- bare Ru(0001) versus β-Si3N4(0001) with 6.0 Cl and 6.0 NH per nm², initial uptake of RuO4 with no inhibitor, precursor at 10 Pa: transition-state theory on optB88-vdW//r2SCAN+rVV10 (no better than guessing on published processes) (remark: r2SCAN+rVV10 missed its lab check on sticking probabilities; first steps on ideal surfaces, not a film's selectivity; this approach missed its lab check on selectivity; uptake on Ru(0001) may be too high; uptake on chlorinated Si3N4 may be too low) log10 of the uptake rate on Ru(0001) over that on chlorinated Si3N4 (150 °C) 21.2, log10 of the uptake rate on Ru(0001) over that on chlorinated Si3N4 (250 °C) 18.0